r²SCAN+rVV10 run on SnBa4S5 in I4/m finished: B0 = 49 GPa
Boltzmann equation in r²SCAN+U run on Cu2Ba3O5 in Immm (remark: without scattering by spins) finished: κL,max/κL,min at 300 K from the r²SCAN+U phonon BTE = 1.24, lattice thermal conductivity along the least conductive direction at 300 K (BTE, r2SCAN+U) = 4.45 W/mK, average lattice thermal conductivity at 300 K (r2SCAN+U) = 4.82 W/mK
r2SCAN run on Ti3Ba4O10 in Fmm2 finished: low-frequency dielectric constant = 35.2
r2SCAN run on Co9MnWV in R3m finished: net magnetic moment μ = 1.09 μB per atom
r²SCAN+DMFT at 600 K with a fixed double counting run on Sn4Ga2Mn6Zr in P6/mmm, double counting: fixed, bands: r2scan, kelvin: 600, wavelength: 5000 finished: band gap in the paramagnetic state (DMFT optics) = 0.0 eV, reflectivity at 5000 nm (DMFT) = 78 %, DMFT-calculated linear absorption coefficient for 5000 nm light = 20.1 per μm, optical spectral weight ratio SW_DMFT/SW_band (0.5 eV cutoff) = 63 %, DMFT solar absorptance of a flat surface = 42.6 %, visible light transmittance of a 10 nm metal film (DMFT) = 19 %
r2SCAN run on HfNdSbO6 in P312 finished: shear elastic modulus = 66 GPa, modulus of elasticity in tension = 173 GPa
r2SCAN run on (101) β-YF3 surface finished: surface formation energy = 0.65 J/m²
r²SCAN with independent particles and HSE06's gap, at long wavelengths run on Ti3Ca2O8 in C2/m, gap: HSE06, wavelength: 589, thickness: 500 finished: zero-frequency IPA refractive index n(0) = 2.06, zero-frequency birefringence at the independent-particle level = 0.123
r²SCAN, with independent particles run on hexagonal FeGe in P6/mmm finished: k (film, λ = 193 nm) = 2.49, n_film(193 nm) = 1.63
r2SCAN run on Pd6TiLi in P4/mmm finished: volume per atom = 14.6 Å^3/atom
Boltzmann equation in r²SCAN run on NiBi2O6 in P42/mnm finished: fraction of the phonon thermal conductivity carried by interband tunneling at 300 K (r2SCAN BTE) = 2.59 %, average frequency-normalised phonon linewidth at 300 K (Boltzmann transport, r2SCAN) = 1.58 %
r²SCAN+rVV10 run on Cs2PbO2 in P-1 finished: net magnetic moment μ = 0.00 μB per atom
r²SCAN+rVV10 run on ZnBaF4 in Cmc21 finished: low-frequency dielectric constant = 11.4
r²SCAN+rVV10 run on ordered Mg0.5Hg0.25Cd0.25S in I-42m finished: E_f = -1.06 eV per atom
r²SCAN+rVV10 run on Sn2CaSb2 in Cmcm finished: B0 = 37 GPa
r²SCAN+rVV10 run on Al2ZnSe2S2 in C2 finished: volume per atom = 22.1 Å^3/atom
r²SCAN+rVV10 run on (0001) HfTlSe2 surface in P-3m1 finished: work function = 2.72 eV
r²SCANh run on CuTbTe2 in P3m1 (remark: 4f moments left out) finished: net magnetic moment μ = 0.00 μB per atom
HSE06 run on Ca4K2Si8O21 in P-1 finished: calculated smallest direct band-gap energy Eg,dir = 6.41 eV
Boltzmann equation in PET-MAD, on a structure that the potential relaxed and DFT didn't run on schiavinatoite (NbBO4), temperature: 300 finished: MLIP-BTE ⟨κ_lat⟩ at 300 K = 34.42 W/mK, phonon thermal conductivity in the direction of highest conductivity at 300 K from Boltzmann transport calculations with an ML potential = 43.05 W/mK, LTC in the most thermally resistive direction at 300 K from the phonon Boltzmann equation with MLIP force constants = 30.11 W/mK, max-to-min anisotropy ratio of the phonon thermal conductivity at 300 K from BTE calculations with a machine-learned force field = 1.43, orientation-averaged phonon thermal conductivity at 300 K excluding phonon-isotope scattering (BTE with MLIP force constants) = 34.59 W/mK, mean relative phonon linewidth at 300 K (BTE, machine-learning potential) = 0.70 %
r2SCAN run on Bi3SbTe6 in P21/m finished: crystal density = 6.78 g/cc, formation energy ΔEcp relative to the most competing phases = 37 meV per atom, cohesion energy = 2.50 eV per atom
r2SCAN run on Zn2Er in Imma finished: E_f = -0.46 eV per atom
r2SCAN run on Ga3PtLa in I4mm finished: E_f = -0.92 eV per atom
Eliashberg theory (on r²SCAN's linear response, with PBEsol's spin-orbit correction) run on TaRu2Zn in Fm-3m finished: linear specific heat coefficient γel (r2SCAN, incl. any SOC correction) = 11.41 mJ/(mol K²), Tc (anisotropic Eliashberg, r2SCAN, any SOC correction included) = 0.9 K, r2SCAN electron-phonon coupling constant λ including any spin-orbit correction = 0.44, superconducting critical temperature Tc (isotropic Migdal–Eliashberg, r2SCAN, with any spin–orbit coupling correction) = 0.6 K, defect-free London length λL calculated with r2SCAN, including the spin-orbit correction if any = 50 nm, clean-limit coherence length (r2SCAN, with any SOC correction) = 624 nm